Crystal, Symmetry, Method, Remark, Result, experiment
cubic In2 O7 Pt2, "Fd3̄m, no. 227", DFT-r2SCAN, -, "BTE-calculated LTC along the a axis at 300 K using r2SCAN 15.87 W/m·K; κ_lat,b (300 K, BTE, r2SCAN) 15.87 W/m·K; lattice contribution to the c-axis thermal conductivity at 300 K from Boltzmann transport theory at the r2SCAN level 15.87 W/m·K; phonon mean free path at 50% cumulative lattice thermal conductivity at 300 K (BTE, r2SCAN) 135.1 nm; Tr(κL)/3 of the isotopically pure material at 300 K (BTE, r2SCAN functional) 15.91 W/m·K; Γ_4ph/Γ_total of heat-carrying phonons at 300 K (r2SCAN, BTE) 7.1 %", -
rhombohedral Cr1 Ho3 O6, "R3̄, no. 148", DFT-r2SCAN, without scattering by spins, "BTE-calculated LTC along the a axis at 300 K using r2SCAN 13.81 W/m·K; κ_lat,b (300 K, BTE, r2SCAN) 13.81 W/m·K; lattice contribution to the c-axis thermal conductivity at 300 K from Boltzmann transport theory at the r2SCAN level 11.12 W/m·K; Tr(κL)/3 of the isotopically pure material at 300 K (BTE, r2SCAN functional) 12.92 W/m·K; r2SCAN-BTE phonon thermal conductivity at 300 K, maximised over all directions 13.81 W/m·K", -
orthorhombic Al5 P3 Se3, "Pmm2, no. 25", DFT-r2SCAN, -, "BTE-calculated LTC along the a axis at 300 K using r2SCAN 24.61 W/m·K; κ_lat,b (300 K, BTE, r2SCAN) 10.03 W/m·K; lattice contribution to the c-axis thermal conductivity at 300 K from Boltzmann transport theory at the r2SCAN level 12.43 W/m·K; phonon mean free path at 50% cumulative lattice thermal conductivity at 300 K (BTE, r2SCAN) 79.4 nm; Tr(κL)/3 of the isotopically pure material at 300 K (BTE, r2SCAN functional) 16.71 W/m·K; Γ_4ph/Γ_total of heat-carrying phonons at 300 K (r2SCAN, BTE) 11.7 %", -
tetragonal ordered CdGe₀.₅Si₀.₅As₂, "I4̄, no. 82", DFT-r2SCAN, -, "BTE-calculated LTC along the a axis at 300 K using r2SCAN 7.21 W/m·K; κ_lat,b (300 K, BTE, r2SCAN) 7.21 W/m·K; lattice contribution to the c-axis thermal conductivity at 300 K from Boltzmann transport theory at the r2SCAN level 6.66 W/m·K; phonon mean free path at 50% cumulative lattice thermal conductivity at 300 K (BTE, r2SCAN) 247.0 nm; Tr(κL)/3 of the isotopically pure material at 300 K (BTE, r2SCAN functional) 7.12 W/m·K; Γ_4ph/Γ_total of heat-carrying phonons at 300 K (r2SCAN, BTE) 13.0 %", -
cubic antiperovskite Sr₃SbN, -, r2SCAN+rVV10, -, "BTE-calculated LTC along the a axis at 300 K using r2SCAN 2.78 W/m·K; κ_lat,b (300 K, BTE, r2SCAN) 2.78 W/m·K; lattice contribution to the c-axis thermal conductivity at 300 K from Boltzmann transport theory at the r2SCAN level 2.78 W/m·K; phonon mean free path at 50% cumulative lattice thermal conductivity at 300 K (BTE, r2SCAN) 4.7 nm; Tr(κL)/3 of the isotopically pure material at 300 K (BTE, r2SCAN functional) 2.79 W/m·K; Γ_4ph/Γ_total of heat-carrying phonons at 300 K (r2SCAN, BTE) 14.4 %", -
monoclinic Ca3 Ga2 P4, "C2/c, no. 15", r2SCAN+rVV10, -, "BTE-calculated LTC along the a axis at 300 K using r2SCAN 2.68 W/m·K; κ_lat,b (300 K, BTE, r2SCAN) 2.67 W/m·K; lattice contribution to the c-axis thermal conductivity at 300 K from Boltzmann transport theory at the r2SCAN level 2.25 W/m·K; phonon mean free path at 50% cumulative lattice thermal conductivity at 300 K (BTE, r2SCAN) 37.8 nm; Tr(κL)/3 of the isotopically pure material at 300 K (BTE, r2SCAN functional) 2.54 W/m·K; Γ_4ph/Γ_total of heat-carrying phonons at 300 K (r2SCAN, BTE) 11.0 %", -
rhombohedral Al2 C1 N2 Ti5, "R3̄m, no. 166", DFT-r2SCAN, "without scattering by electrons; metallic, and in good metals electrons carry most of the heat; the lattice part leaves out scattering by electrons, so may be too high", "BTE-calculated LTC along the a axis at 300 K using r2SCAN 33.51 W/m·K; κ_lat,b (300 K, BTE, r2SCAN) 33.51 W/m·K; lattice contribution to the c-axis thermal conductivity at 300 K from Boltzmann transport theory at the r2SCAN level 13.46 W/m·K; Tr(κL)/3 of the isotopically pure material at 300 K (BTE, r2SCAN functional) 28.61 W/m·K; r2SCAN-BTE phonon thermal conductivity at 300 K, maximised over all directions 33.51 W/m·K", -
tetragonal ordered CuGa₀.₅Al₀.₅S₂, "I4̄, no. 82", r2SCAN+rVV10, -, "BTE-calculated LTC along the a axis at 300 K using r2SCAN 9.23 W/m·K; κ_lat,b (300 K, BTE, r2SCAN) 9.23 W/m·K; lattice contribution to the c-axis thermal conductivity at 300 K from Boltzmann transport theory at the r2SCAN level 8.86 W/m·K; phonon mean free path at 50% cumulative lattice thermal conductivity at 300 K (BTE, r2SCAN) 287.9 nm; Tr(κL)/3 of the isotopically pure material at 300 K (BTE, r2SCAN functional) 9.15 W/m·K; Γ_4ph/Γ_total of heat-carrying phonons at 300 K (r2SCAN, BTE) 13.6 %", -
tetragonal Al1 Li1 Te2, "I4̄2d, no. 122", r2SCAN+rVV10, -, "BTE-calculated LTC along the a axis at 300 K using r2SCAN 5.61 W/m·K; κ_lat,b (300 K, BTE, r2SCAN) 5.61 W/m·K; lattice contribution to the c-axis thermal conductivity at 300 K from Boltzmann transport theory at the r2SCAN level 7.56 W/m·K; phonon mean free path at 50% cumulative lattice thermal conductivity at 300 K (BTE, r2SCAN) 78.9 nm; Tr(κL)/3 of the isotopically pure material at 300 K (BTE, r2SCAN functional) 6.52 W/m·K; four-phonon contribution to the total scattering rate of heat-carrying phonons at 300 K (dispersion-corrected r2SCAN) 15.4 %", -
monoclinic Ca4 Hf4 O11, "Pm, no. 6", DFT-r2SCAN, -, "BTE-calculated LTC along the a axis at 300 K using r2SCAN 3.71 W/m·K; κ_lat,b (300 K, BTE, r2SCAN) 2.99 W/m·K; lattice contribution to the c-axis thermal conductivity at 300 K from Boltzmann transport theory at the r2SCAN level 3.53 W/m·K; phonon mean free path at 50% cumulative lattice thermal conductivity at 300 K (BTE, r2SCAN) 35.6 nm; Tr(κL)/3 of the isotopically pure material at 300 K (BTE, r2SCAN functional) 3.42 W/m·K; Γ_4ph/Γ_total of heat-carrying phonons at 300 K (r2SCAN, BTE) 12.7 %", -
monoclinic Cu2 Se3 Ti1, "C2/m, no. 12", r2SCAN+rVV10, -, "BTE-calculated LTC along the a axis at 300 K using r2SCAN 2.32 W/m·K; κ_lat,b (300 K, BTE, r2SCAN) 3.26 W/m·K; lattice contribution to the c-axis thermal conductivity at 300 K from Boltzmann transport theory at the r2SCAN level 2.14 W/m·K; phonon mean free path at 50% cumulative lattice thermal conductivity at 300 K (BTE, r2SCAN) 59.0 nm; Tr(κL)/3 of the isotopically pure material at 300 K (BTE, r2SCAN functional) 2.61 W/m·K; Γ_4ph/Γ_total of heat-carrying phonons at 300 K (r2SCAN, BTE) 7.7 %", -
orthorhombic Ca1 N6, "Fddd, no. 70", DFT-r2SCAN, -, "BTE-calculated LTC along the a axis at 300 K using r2SCAN 2.75 W/m·K; κ_lat,b (300 K, BTE, r2SCAN) 2.87 W/m·K; lattice contribution to the c-axis thermal conductivity at 300 K from Boltzmann transport theory at the r2SCAN level 1.77 W/m·K; phonon mean free path at 50% cumulative lattice thermal conductivity at 300 K (BTE, r2SCAN) 5.9 nm; Tr(κL)/3 of the isotopically pure material at 300 K (BTE, r2SCAN functional) 2.46 W/m·K; Γ_4ph/Γ_total of heat-carrying phonons at 300 K (r2SCAN, BTE) 31.8 %", -
monoclinic O8 W2 Zr1, "C2/m, no. 12", r2SCAN+rVV10, -, "BTE-calculated LTC along the a axis at 300 K using r2SCAN 4.08 W/m·K; κ_lat,b (300 K, BTE, r2SCAN) 4.23 W/m·K; lattice contribution to the c-axis thermal conductivity at 300 K from Boltzmann transport theory at the r2SCAN level 2.03 W/m·K; phonon mean free path at 50% cumulative lattice thermal conductivity at 300 K (BTE, r2SCAN) 16.5 nm; Tr(κL)/3 of the isotopically pure material at 300 K (BTE, r2SCAN functional) 3.49 W/m·K; Γ_4ph/Γ_total of heat-carrying phonons at 300 K (r2SCAN, BTE) 13.7 %", O8 W2 Zr1 (P213): thermal conductivity = 0.8 W/(m K) (298 K)
monoclinic As3 O12 Sb1 W2, "Pm, no. 6", DFT-r2SCAN, -, "BTE-calculated LTC along the a axis at 300 K using r2SCAN 4.04 W/m·K; κ_lat,b (300 K, BTE, r2SCAN) 7.18 W/m·K; lattice contribution to the c-axis thermal conductivity at 300 K from Boltzmann transport theory at the r2SCAN level 4.34 W/m·K; phonon mean free path at 50% cumulative lattice thermal conductivity at 300 K (BTE, r2SCAN) 20.7 nm; Tr(κL)/3 of the isotopically pure material at 300 K (BTE, r2SCAN functional) 5.19 W/m·K; Γ_4ph/Γ_total of heat-carrying phonons at 300 K (r2SCAN, BTE) 5.9 %", -
ZnInAsTe, R3m, DFT-r2SCAN, -, "BTE-calculated LTC along the a axis at 300 K using r2SCAN 12.58 W/m·K; κ_lat,b (300 K, BTE, r2SCAN) 12.58 W/m·K; lattice contribution to the c-axis thermal conductivity at 300 K from Boltzmann transport theory at the r2SCAN level 10.14 W/m·K; phonon mean free path at 50% cumulative lattice thermal conductivity at 300 K (BTE, r2SCAN) 184.6 nm; Tr(κL)/3 of the isotopically pure material at 300 K (BTE, r2SCAN functional) 11.95 W/m·K; four-phonon contribution to the total scattering rate of heat-carrying phonons at 300 K (r2SCAN) 13.7 %", -
cubic ordered In₀.₇₅Al₀.₂₅P, "P4̄3m, no. 215", r2SCAN+rVV10, -, "BTE-calculated LTC along the a axis at 300 K using r2SCAN 37.70 W/m·K; κ_lat,b (300 K, BTE, r2SCAN) 37.70 W/m·K; lattice contribution to the c-axis thermal conductivity at 300 K from Boltzmann transport theory at the r2SCAN level 37.70 W/m·K; phonon mean free path at 50% cumulative lattice thermal conductivity at 300 K (BTE, r2SCAN) 430.0 nm; Tr(κL)/3 of the isotopically pure material at 300 K (BTE, r2SCAN functional) 37.96 W/m·K; Γ_4ph/Γ_total of heat-carrying phonons at 300 K (r2SCAN, BTE) 20.6 %", -
tetragonal Ga4 Ge1 Sb2 Te1, "I4̄2m, no. 121", r2SCAN+rVV10, -, "BTE-calculated LTC along the a axis at 300 K using r2SCAN 14.02 W/m·K; κ_lat,b (300 K, BTE, r2SCAN) 14.02 W/m·K; lattice contribution to the c-axis thermal conductivity at 300 K from Boltzmann transport theory at the r2SCAN level 12.33 W/m·K; phonon mean free path at 50% cumulative lattice thermal conductivity at 300 K (BTE, r2SCAN) 125.4 nm; Tr(κL)/3 of the isotopically pure material at 300 K (BTE, r2SCAN functional) 13.75 W/m·K; Γ_4ph/Γ_total of heat-carrying phonons at 300 K (r2SCAN, BTE) 11.0 %", -
triclinic Ca4 K2 O21 Si8, "P1̄, no. 2", DFT-r2SCAN, -, "BTE-calculated LTC along the a axis at 300 K using r2SCAN 1.51 W/m·K; κ_lat,b (300 K, BTE, r2SCAN) 1.83 W/m·K; lattice contribution to the c-axis thermal conductivity at 300 K from Boltzmann transport theory at the r2SCAN level 1.52 W/m·K; phonon mean free path at 50% cumulative lattice thermal conductivity at 300 K (BTE, r2SCAN) 2.2 nm; Tr(κL)/3 of the isotopically pure material at 300 K (BTE, r2SCAN functional) 1.62 W/m·K; Γ_4ph/Γ_total of heat-carrying phonons at 300 K (r2SCAN, BTE) 22.0 %", -
rhombohedral Ga1 P1 Si1, "R3m, no. 160", DFT-r2SCAN, -, "BTE-calculated LTC along the a axis at 300 K using r2SCAN 61.96 W/m·K; κ_lat,b (300 K, BTE, r2SCAN) 61.96 W/m·K; lattice contribution to the c-axis thermal conductivity at 300 K from Boltzmann transport theory at the r2SCAN level 42.38 W/m·K; phonon mean free path at 50% cumulative lattice thermal conductivity at 300 K (BTE, r2SCAN) 519.7 nm; Tr(κL)/3 of the isotopically pure material at 300 K (BTE, r2SCAN functional) 57.95 W/m·K; Γ_4ph/Γ_total of heat-carrying phonons at 300 K (r2SCAN, BTE) 6.8 %", -
MgGeO₃ ilmenite, -, DFT-r2SCAN, -, "BTE-calculated LTC along the a axis at 300 K using r2SCAN 18.23 W/m·K; κ_lat,b (300 K, BTE, r2SCAN) 18.23 W/m·K; lattice contribution to the c-axis thermal conductivity at 300 K from Boltzmann transport theory at the r2SCAN level 14.46 W/m·K; phonon mean free path at 50% cumulative lattice thermal conductivity at 300 K (BTE, r2SCAN) 68.5 nm; Tr(κL)/3 of the isotopically pure material at 300 K (BTE, r2SCAN functional) 17.43 W/m·K; Γ_4ph/Γ_total of heat-carrying phonons at 300 K (r2SCAN, BTE) 3.0 %", -
rhombohedral ordered Mg₀.₈Cd₀.₂Se, "R3m, no. 160", r2SCAN+rVV10, -, "BTE-calculated LTC along the a axis at 300 K using r2SCAN 10.40 W/m·K; κ_lat,b (300 K, BTE, r2SCAN) 10.40 W/m·K; lattice contribution to the c-axis thermal conductivity at 300 K from Boltzmann transport theory at the r2SCAN level 4.40 W/m·K; phonon mean free path at 50% cumulative lattice thermal conductivity at 300 K (BTE, r2SCAN) 48.6 nm; Tr(κL)/3 of the isotopically pure material at 300 K (BTE, r2SCAN functional) 8.90 W/m·K; Γ_4ph/Γ_total of heat-carrying phonons at 300 K (r2SCAN, BTE) 17.8 %", -
orthorhombic Ga2 In1 N3, "Cmc2₁, no. 36", DFT-r2SCAN, -, "BTE-calculated LTC along the a axis at 300 K using r2SCAN 62.91 W/m·K; κ_lat,b (300 K, BTE, r2SCAN) 67.31 W/m·K; lattice contribution to the c-axis thermal conductivity at 300 K from Boltzmann transport theory at the r2SCAN level 68.96 W/m·K; phonon mean free path at 50% cumulative lattice thermal conductivity at 300 K (BTE, r2SCAN) 441.1 nm; Tr(κL)/3 of the isotopically pure material at 300 K (BTE, r2SCAN functional) 70.22 W/m·K; Γ_4ph/Γ_total of heat-carrying phonons at 300 K (r2SCAN, BTE) 4.0 %", -
gamma-Li₂BeSiO₄, -, DFT-r2SCAN, -, "BTE-calculated LTC along the a axis at 300 K using r2SCAN 13.12 W/m·K; κ_lat,b (300 K, BTE, r2SCAN) 14.14 W/m·K; lattice contribution to the c-axis thermal conductivity at 300 K from Boltzmann transport theory at the r2SCAN level 19.15 W/m·K; phonon mean free path at 50% cumulative lattice thermal conductivity at 300 K (BTE, r2SCAN) 79.0 nm; Tr(κL)/3 of the isotopically pure material at 300 K (BTE, r2SCAN functional) 15.60 W/m·K; Γ_4ph/Γ_total of heat-carrying phonons at 300 K (r2SCAN, BTE) 5.0 %", -
CdAlBiTe, R3m, r2SCAN+rVV10, -, "BTE-calculated LTC along the a axis at 300 K using r2SCAN 6.50 W/m·K; κ_lat,b (300 K, BTE, r2SCAN) 6.50 W/m·K; lattice contribution to the c-axis thermal conductivity at 300 K from Boltzmann transport theory at the r2SCAN level 5.76 W/m·K; phonon mean free path at 50% cumulative lattice thermal conductivity at 300 K (BTE, r2SCAN) 89.5 nm; Tr(κL)/3 of the isotopically pure material at 300 K (BTE, r2SCAN functional) 6.33 W/m·K; Γ_4ph/Γ_total of heat-carrying phonons at 300 K (r2SCAN, BTE) 27.0 %", -